Crystal, Symmetry, System, Theory, Remark, Result
clean (111) surface of bixbyite In₂O₃, -, "ligand transfer O* + POCl3 → O-POCl2* + Cl*, which hands Cl to a top In atom (originally bonded to 5 O), lateral cell area of 1.78 nm²", r²SCAN+rVV10, not checked against measurements, adsorption energy before reaction (negative if bound) -1.10 eV
H-covered diamond(110), -, "neutral P atom on C's site, 1.07 nm² cell", r²SCAN+rVV10, a carrier lies partly on the slab's underside, "mean length of the P atom's bonds to the host (in the top atomic layer) 1.82 Å; mean length of the P atom's bonds to the host (in the top atomic layer, without that site's H) 1.80 Å"
amorphous In-Zn oxide (In:Zn = 1:3), -, "O atom (bonded to 1 In and 4 Zn; 3.29 Å from the defect) at an O vacancy (charge +2; the missing O was bonded to 4 Zn; nearest metals Zn at 1.8 Å, Zn at 1.9 Å, Zn at 2.0 Å, Zn at 2.1 Å and Zn at 3.0 Å)", LAK on r²SCAN geometries, such values missed their lab check; a learned potential made the glass, quadrupole coupling C_Q of ¹⁷O 1.77 MHz
amorphous InGaZnO_x (In/Ga/Zn molar ratio 2/1/1), -, "O atom (neighbours In at 2.12 Å (which has 5 O), In at 2.19 Å (6 O), In at 2.20 Å (6 O), In at 2.24 Å (6 O)), non-defective cell, melt-quench realization 8", HSE06 ΔSCF on r²SCAN geometries, not checked against measurements; a learned potential made the glass, core-level O 1s binding-energy shift (relative to its element's mean in the defect-free film) -0.19 eV
B-doped anatase TiO₂ with 2 B substituting for Ti and 1 oxygen vacancy per 12 formula units, -, "stress-free P1 structure, lowest-energy arrangement identified, parent anatase axes, a ≤ b", DFT (LDA), the same calculation in r2SCAN+rVV10 missed its lab check, soft-mode share of the ionic permittivity along c 0.10
α-Ge, -, "substitutional Au dopant (Au_{Ge}), at the measured lattice, charge -1, atom: Ge with 3 Ge at 2.41 to 2.47 Å and 1 Au at 2.45 Å, 2.5 Å from the defect", r²SCAN ΔSCF, "such values missed their lab check; the ground state's spin is unsure; one k-point can split like atoms by about 0.3 eV; less sure, as charge may have moved towards the hole", core-level Ge 2p binding-energy shift (relative to the perfect crystal) -0.44 eV; final-state (screening) part of the Ge 2p shift (relative to the perfect crystal) -0.18 eV
"TiO₂(101) (anatase, clean surface)", -, "C atom (bonded to 3 H and Al; one of 2 alike) of intact adsorbed AlMe3, 0.86 nm⁻² coverage", PBEsol ΔSCF on r²SCAN+rVV10 geometries, "its lab check passed, but had no case like this", "core-level C 1s binding energy (from the vacuum level of the adsorbate-free surface, calibrated to one measured line) 288.10 eV"
wurtzite AlN, #186, "Os-on-Al substitution (Os_{Al}), net spin moment: 1 μB for charge 0, 2 μB for charge -1", DFT-r2SCAN, such energies were too low in their lab check, vertical emission energy if radiative (electron capture at charge 0) 0.89 eV; vertical photoionization energy (electron release from charge -1) 2.21 eV; vertical emission energy if radiative (hole capture at charge -1) 2.70 eV; vertical photoionization energy (hole release from charge 0) 4.01 eV
cubic Ru, #225, "shear plane (001), shear direction [100], remaining stresses zero", RPBE, past the first instability in r2SCAN, true shear stress (at 24.5% shear strain) 31.5 GPa
low-cristobalite SiO₂(101) carrying 4.9 single (Q³) SiOH groups per 100 Å², -, "reaction O-SiH2(OH)* + H2O → O-SiH(OH)2* + H2 (co-reactant's ligand exchange; following O-H* + SiH2(NEt2)2 → O-SiH2(NEt2)* + HNEt2 and then O-SiH2(NEt2)* + H2O → O-SiH2(OH)* + HNEt2; the grafted Si is bonded to one O of the surface), periodic cell with a 1.63 nm² cross section", transition-state theory on HSE06-D3(BJ)//r²SCAN+rVV10, r2SCAN+rVV10 missed its lab check on barriers; a higher saddle may lie on the way, "log10 of the rate constant of crossing the barrier in s⁻¹ (from the adsorbed state, 300 °C) -1.3; log10 of the rate constant of crossing the barrier in s⁻¹ (from the adsorbed state, 400 °C) 0.5"
subsurface oxygen occupying an interstitial position in Si-terminated ZrSi₂(021), -, "axes c < a < b, the most weakly bound atom of an adsorbed layer of 9.8 O atoms/nm² (6 per cell), with the others left on the surface, most stable site up to 2.58 Å deep", rev-vdW-DF2, "metastable, as a structure with a displaced host atom lies lower", "largest displacement of a host atom (in the cell, from all its O atoms together) 1.37 Å; strain energy of the host lattice (in the cell, from all its O atoms together) 3.31 eV"
gaseous Ir(PF3)4, -, name: tetrakis(trifluorophosphine)iridium, binary-encounter-Bethe (BEB) theory on G0W0 levels//ωB97X-D3(BJ), not checked against measurements, "electron-impact ionization rate coefficient (Maxwellian electrons, kT = 2 eV) 5.5e-16 m³/s; electron-impact ionization rate coefficient (Maxwellian electrons, kT = 3 eV) 4e-15 m³/s; electron-impact ionization rate coefficient (Maxwellian electrons, kT = 5 eV) 2.6e-14 m³/s; electron-impact ionization rate coefficient (Maxwellian electrons, kT = 10 eV) 1.5e-13 m³/s"
rutile SnO2, P42/mnm, "Be on Sn's site, charge -2, Be relaxed off the site, no free-carrier scattering, 1e20 defects/cm³", PBEsol (partly with r²SCAN force constants) + T-matrix and Boltzmann transport, the same calculation in r2SCAN missed its lab check on dopants that give free carriers, mean phonon-defect scattering rate from the mass change alone (1.5 THz) 0.69 ns⁻¹; mean phonon-defect scattering rate from the mass change alone (2 THz) 2.2 ns⁻¹; mean phonon-defect scattering rate from the mass change alone (3 THz) 12 ns⁻¹; mean phonon-defect scattering rate from the mass change alone (4 THz) 37 ns⁻¹; mean phonon-defect scattering rate from the mass change alone (6 THz) 53 ns⁻¹; mean phonon-defect scattering rate from the mass change alone (8 THz) 59 ns⁻¹
Cl on N's site beside Cl on N's site in free-standing monolayer h-BN, -, -, dielectric-dependent range-separated hybrid r²SCAN, the same atoms are lower as another defect; such values missed their lab check, transition level above valence band (0/-1) 5.90 eV; transition level relative to the vacuum level (0/-1) -1.95 eV
hexagonal HfB₂, #191, "V_B–O complex, O at a site neighboring 1 B", DFT-r2SCAN, -, Bader charge of O -1.55 e; Bader volume of O 9.2 Å³
Ti-for-Si substitutional defect at the coincidence heterointerface between C54 TiSi₂(001) and N-terminated TiN(111), -, "most stable site, one antisite atom per 1.38 nm², matched at 7:19 surface cells, rotated by 4.2°, TiN strained by -3.1% and -3.6%, with a the shortest axis and c the longest", DFT-r2SCAN, "an idealized interface, with no sites tried inside the TiN", shortest Ti-N distance from the antisite atom 1.96 Å; shortest Ti-Si distance from the antisite atom 2.67 Å; Bader charge of the Ti antisite atom 1.60 e; Hirshfeld magnetic moment of the Ti antisite atom 0.00 μB; Voronoi volume of the Ti antisite atom 13.4 Å³